ScHf3B2BiS [P3m1] (spin-orbit: if heavy) was studied in the Boltzmann equation for a metal (on r2SCAN's electron-phonon coupling, with PBEsol's spin-orbit correction), where its phonon-limited electrical resistivity at room temperature equals 39.11 micro-ohm cm, its lowest principal value of ρe-ph at room temperature from r2SCAN with any correction for spin-orbit interaction equals 26.85 micro-ohm cm, its resistivity anisotropy ρ_max/ρ_min (r2SCAN, with any spin-orbit correction) equals 16.85, its electron MFP at room temperature (r²SCAN, incl. SOC correction if any) equals 7.3 nm, its electron transport relaxation time τtr at room temperature (Drude model, r2SCAN, incl. any SOC correction) equals 13.6 fs and its ρ(300 K) for 8 nm × 8 nm wire (r2SCAN, SOC-corrected where applicable) equals 42.3 micro-ohm cm.
Within the Boltzmann equation for a metal (on r2SCAN's electron-phonon coupling, with PBEsol's spin-orbit correction), InIr2Sc [Fm-3m] (spin-orbit: if heavy) is found to have a phonon-limited electrical resistivity at room temperature of 10.11 micro-ohm cm, a lowest principal value of ρe-ph at room temperature from r2SCAN with any correction for spin-orbit interaction of 10.11 micro-ohm cm, a resistivity anisotropy ρ_max/ρ_min (r2SCAN, with any spin-orbit correction) of 1.00, an electron MFP at room temperature (r²SCAN, incl. SOC correction if any) of 58.5 nm, an electron transport relaxation time τtr at room temperature (Drude model, r2SCAN, incl. any SOC correction) of 79.3 fs and a ρ(300 K) for 8 nm × 8 nm wire (r2SCAN, SOC-corrected where applicable) of 76.5 micro-ohm cm.
Within phonons alone in r2SCAN, at 300 K, GaLi3H [Pm-3m] (spin-orbit: if heavy) is found to have a phonon-limited electrical resistivity at room temperature of 19.35 micro-ohm cm and an electron MFP at room temperature (r²SCAN, incl. SOC correction if any) of 7.0 nm.
Within phonons alone in r2SCAN, at 300 K, TiVC2 [R-3m] (spin-orbit: if heavy) is found to have a phonon-limited electrical resistivity at room temperature of 27.63 micro-ohm cm and an electron MFP at room temperature (r²SCAN, incl. SOC correction if any) of 4.1 nm.
Within phonons alone in PBEsol, with the spins held in order, at 300 K, Co7Mn [Fm-3m] is found to have a phonon-limited electrical resistivity at room temperature of 22.88 micro-ohm cm and a mean free path of conduction electrons at room temperature limited by lattice vibrations alone of 3.9 nm.
Within phonons alone in r2SCAN, at 300 K, K3O [P63/mcm] (spin-orbit: if heavy) is found to have a phonon-limited electrical resistivity at room temperature of 33.46 micro-ohm cm and an electron MFP at room temperature (r²SCAN, incl. SOC correction if any) of 15.9 nm.
Within the Boltzmann equation for a metal (on r2SCAN's electron-phonon coupling, with PBEsol's spin-orbit correction), SnLa2O [P4/nmm] (spin-orbit: if heavy) is found to have a phonon-limited electrical resistivity at room temperature of 97.86 micro-ohm cm, a lowest principal value of ρe-ph at room temperature from r2SCAN with any correction for spin-orbit interaction of 66.93 micro-ohm cm, a resistivity anisotropy ρ_max/ρ_min (r2SCAN, with any spin-orbit correction) of 19.31, an electronic mean free path ℓ at room temperature of 6.7 nm, an electron transport relaxation time τtr at room temperature (Drude model, r2SCAN, incl. any SOC correction) of 15.3 fs and a ρ(300 K) for 8 nm × 8 nm wire (r2SCAN, SOC-corrected where applicable) of 112.9 micro-ohm cm.
BeHf3B5 [P-62m] (spin-orbit: if heavy) was studied in the Boltzmann equation for a metal (on r2SCAN's electron-phonon coupling, with PBEsol's spin-orbit correction), where its phonon-limited electrical resistivity at room temperature equals 8.39 micro-ohm cm, its lowest principal value of ρe-ph at room temperature from r2SCAN with any correction for spin-orbit interaction equals 7.59 micro-ohm cm, its resistivity anisotropy ρ_max/ρ_min (r2SCAN, with any spin-orbit correction) equals 1.40, its electron MFP at room temperature (r²SCAN, incl. SOC correction if any) equals 19.0 nm, its electron transport relaxation time τtr at room temperature (Drude model, r2SCAN, incl. any SOC correction) equals 22.8 fs and its ρ(300 K) for 8 nm × 8 nm wire (r2SCAN, SOC-corrected where applicable) equals 23.2 micro-ohm cm.
Within phonons alone in r2SCAN, at 300 K, Mg3B5C [P-62m] (spin-orbit: if heavy) is found to have a phonon-limited electrical resistivity at room temperature of 3.30 micro-ohm cm and an electron MFP at room temperature (r²SCAN, incl. SOC correction if any) of 56.8 nm.
Within phonons alone in r2SCAN, at 300 K, RuMoV2 [Fm-3m] (spin-orbit: if heavy) is found to have a phonon-limited electrical resistivity at room temperature of 15.26 micro-ohm cm and an electron MFP at room temperature (r²SCAN, incl. SOC correction if any) of 14.4 nm.
Ni7Mn [Fm-3m] was studied in phonons alone in PBEsol, with the spins held in order, at 300 K, where its phonon-limited electrical resistivity at room temperature equals 3.59 micro-ohm cm and its mean free path of conduction electrons at room temperature limited by lattice vibrations alone equals 39.4 nm.
Rh2MnSc [P4/mmm] was studied in phonons alone in PBEsol, with the spins held in order, at 300 K, where its phonon-limited electrical resistivity at room temperature equals 8.29 micro-ohm cm and its mean free path of conduction electrons at room temperature limited by lattice vibrations alone equals 34.1 nm.
Within the Boltzmann equation for a metal (on r2SCAN's electron-phonon coupling, with PBEsol's spin-orbit correction), CaIrAl4As2 [R-3m] (spin-orbit: if heavy) is found to have a phonon-limited electrical resistivity at room temperature of 23.46 micro-ohm cm, a lowest principal value of ρe-ph at room temperature from r2SCAN with any correction for spin-orbit interaction of 15.84 micro-ohm cm, a resistivity anisotropy ρ_max/ρ_min (r2SCAN, with any spin-orbit correction) of 39.07, an electron MFP at room temperature (r²SCAN, incl. SOC correction if any) of 20.9 nm, an electron transport relaxation time τtr at room temperature (Drude model, r2SCAN, incl. any SOC correction) of 24.1 fs and a ρ(300 K) for 8 nm × 8 nm wire (r2SCAN, SOC-corrected where applicable) of 40.0 micro-ohm cm.
Within phonons alone in PBEsol, with the spins held in order, at 300 K, FeCo2 [P-3m1] is found to have a phonon-limited electrical resistivity at room temperature of 3.14 micro-ohm cm and a mean free path of conduction electrons at room temperature limited by lattice vibrations alone of 48.7 nm.
Within phonons alone in PBEsol, with the spins held in order, at 300 K, Al3Fe3Mn2 [C2/m] is found to have a phonon-limited electrical resistivity at room temperature of 34.04 micro-ohm cm and a mean free path of conduction electrons at room temperature limited by lattice vibrations alone of 5.3 nm.
HfLuN2 [P4/mmm] (spin-orbit: if heavy) was studied in the Boltzmann equation for a metal (on r2SCAN's electron-phonon coupling, with PBEsol's spin-orbit correction), where its phonon-limited electrical resistivity at room temperature equals 13.73 micro-ohm cm, its lowest principal value of ρe-ph at room temperature from r2SCAN with any correction for spin-orbit interaction equals 12.48 micro-ohm cm, its resistivity anisotropy ρ_max/ρ_min (r2SCAN, with any spin-orbit correction) equals 1.16, its electron MFP at room temperature (r²SCAN, incl. SOC correction if any) equals 8.8 nm, its electron transport relaxation time τtr at room temperature (Drude model, r2SCAN, incl. any SOC correction) equals 7.9 fs and its ρ(300 K) for 8 nm × 8 nm wire (r2SCAN, SOC-corrected where applicable) equals 22.3 micro-ohm cm.
Al6NbZr [P4/mmm] (spin-orbit: if heavy) was studied in phonons alone in r2SCAN, at 300 K, where its phonon-limited electrical resistivity at room temperature equals 17.80 micro-ohm cm and its electron MFP at room temperature (r²SCAN, incl. SOC correction if any) equals 17.5 nm.
Within phonons alone in r2SCAN, at 300 K, Zr2InC [R-3m] (spin-orbit: if heavy) is found to have a phonon-limited electrical resistivity at room temperature of 15.63 micro-ohm cm and an electron MFP at room temperature (r²SCAN, incl. SOC correction if any) of 13.2 nm.
Within the Boltzmann equation for a metal (on r2SCAN's electron-phonon coupling, with PBEsol's spin-orbit correction), HfSc3N4 [Cmmm] (spin-orbit: if heavy) is found to have a phonon-limited electrical resistivity at room temperature of 10.20 micro-ohm cm, a lowest principal value of ρe-ph at room temperature from r2SCAN with any correction for spin-orbit interaction of 10.11 micro-ohm cm, a resistivity anisotropy ρ_max/ρ_min (r2SCAN, with any spin-orbit correction) of 1.02, an electron MFP at room temperature (r²SCAN, incl. SOC correction if any) of 17.1 nm, an electron transport relaxation time τtr at room temperature (Drude model, r2SCAN, incl. any SOC correction) of 18.0 fs and a ρ(300 K) for 8 nm × 8 nm wire (r2SCAN, SOC-corrected where applicable) of 25.1 micro-ohm cm.
Zr3Si2 [P4/mbm] (spin-orbit: if heavy) was studied in phonons alone in r2SCAN, at 300 K, where its phonon-limited electrical resistivity at room temperature equals 34.54 micro-ohm cm and its electron MFP at room temperature (r²SCAN, incl. SOC correction if any) equals 4.7 nm.
Zr5Al2SiN [C2/m] (spin-orbit: if heavy) was studied in phonons alone in r2SCAN, at 300 K, where its phonon-limited electrical resistivity at room temperature equals 148.88 micro-ohm cm and its electronic mean free path ℓ at room temperature equals 2.0 nm.
Within the Boltzmann equation for a metal (on r2SCAN's electron-phonon coupling, with PBEsol's spin-orbit correction), D022 hafnium trialuminide [I4/mmm] (spin-orbit: if heavy) is found to have a phonon-limited electrical resistivity at room temperature of 9.64 micro-ohm cm, a lowest principal value of ρe-ph at room temperature from r2SCAN with any correction for spin-orbit interaction of 9.38 micro-ohm cm, a resistivity anisotropy ρ_max/ρ_min (r2SCAN, with any spin-orbit correction) of 1.09, an electron MFP at room temperature (r²SCAN, incl. SOC correction if any) of 16.9 nm, an electron transport relaxation time τtr at room temperature (Drude model, r2SCAN, incl. any SOC correction) of 20.5 fs and a ρ(300 K) for 8 nm × 8 nm wire (r2SCAN, SOC-corrected where applicable) of 28.6 micro-ohm cm.
Within phonons alone in r2SCAN, at 300 K, Mg3Rh4Al [Im-3m] (spin-orbit: if heavy) is found to have a phonon-limited electrical resistivity at room temperature of 4.10 micro-ohm cm and an electron MFP at room temperature (r²SCAN, incl. SOC correction if any) of 25.0 nm.
Within phonons alone in PBEsol, with the spins held in order, at 300 K, cubic Laves phase Fe2Gd (remark: relaxed again to a volume 10% smaller than its try's) is found to have a phonon-limited electrical resistivity at room temperature of 29.11 micro-ohm cm and a mean free path of conduction electrons at room temperature limited by lattice vibrations alone of 4.2 nm.